| Crystal | Symmetry | Theory | Result |
|---|---|---|---|
| Bi1 I1 Sr2 | R3̄m | r2SCAN with spin–orbit coupling | valence spin splitting 0.00 meV; valence spin splitting coefficient α 0.00 eV Å; conduction spin splitting 0.00 meV; conduction spin splitting coefficient α 0.00 eV Å |
| RbLuBeS3 | Cmcm | r2SCAN with spin–orbit coupling | valence spin splitting 0.00 meV; valence spin splitting coefficient α 0.00 eV Å; conduction spin splitting 0.00 meV; conduction spin splitting coefficient α 0.00 eV Å |
| As2 Cs2 Pd1 | Cmcm | r2SCAN with spin–orbit coupling | valence spin splitting 0.00 meV; valence spin splitting coefficient α 0.00 eV Å; conduction spin splitting 0.00 meV; conduction spin splitting coefficient α 0.00 eV Å |
| RbNa2LiF4 | Cmcm | r2SCAN with spin–orbit coupling | valence spin splitting 0.00 meV; valence spin splitting coefficient α 0.00 eV Å; conduction spin splitting 0.00 meV; conduction spin splitting coefficient α 0.00 eV Å |
| As1 In1 O5 Pb1 | C2/c | r2SCAN with spin–orbit coupling | valence spin splitting 0.00 meV; valence spin splitting coefficient α 0.00 eV Å; conduction spin splitting 0.00 meV; conduction spin splitting coefficient α 0.00 eV Å |
| I2 K1 | I4/mmm | r2SCAN with spin–orbit coupling | valence spin splitting 0.00 meV; valence spin splitting coefficient α 0.00 eV Å; conduction spin splitting 0.00 meV; conduction spin splitting coefficient α 0.00 eV Å |
| O3 Sr2 Zn1 | C2/c | r2SCAN with spin–orbit coupling | valence spin splitting 0.00 meV; valence spin splitting coefficient α 0.00 eV Å; conduction spin splitting 0.00 meV; conduction spin splitting coefficient α 0.00 eV Å |
| α-titanium nitride bromide | Pmmn | r2SCAN with spin–orbit coupling | valence spin splitting 0.00 meV; valence spin splitting coefficient α 0.00 eV Å; conduction spin splitting 0.00 meV; conduction spin splitting coefficient α 0.00 eV Å |
| Na1 P7 | I4₁/acd | r2SCAN with spin–orbit coupling | valence spin splitting 0.00 meV; valence spin splitting coefficient α 0.00 eV Å; conduction spin splitting 0.00 meV; conduction spin splitting coefficient α 0.00 eV Å |
| ordered Na₀.₂Li₀.₈I | I4/mmm | r2SCAN with spin–orbit coupling | valence spin splitting 0.00 meV; valence spin splitting coefficient α 0.00 eV Å; conduction spin splitting 0.00 meV; conduction spin splitting coefficient α 0.00 eV Å |
| Bi3PoCl7 | P3m1 | r2SCAN with spin–orbit coupling | valence spin splitting 290 meV; conduction spin splitting 10 meV; conduction spin splitting coefficient α 0.28 eV Å |
| Ac1 O2 S1 Y1 | P4mm | r2SCAN with spin–orbit coupling | valence spin splitting 0.00 meV; conduction spin splitting 3 meV; conduction spin splitting coefficient α 0.11 eV Å |
| K1 P1 S2 Se1 | Immm | r2SCAN with spin–orbit coupling | valence spin splitting 0.00 meV; valence spin splitting coefficient α 0.00 eV Å; conduction spin splitting 0.00 meV; conduction spin splitting coefficient α 0.00 eV Å |
| Cd2 Lu1 O6 Sb1 | R3 | r2SCAN with spin–orbit coupling | valence spin splitting 26 meV; conduction spin splitting 0.00 meV |
| Al4 As4 Cd1 S1 | R3m | r2SCAN with spin–orbit coupling | valence spin splitting 0.00 meV; conduction spin splitting 0.00 meV |
| Bi1 C2 Fr1 O6 | C2/c | r2SCAN with spin–orbit coupling | valence spin splitting 0.00 meV; valence spin splitting coefficient α 0.00 eV Å; conduction spin splitting 0.00 meV; conduction spin splitting coefficient α 0.00 eV Å |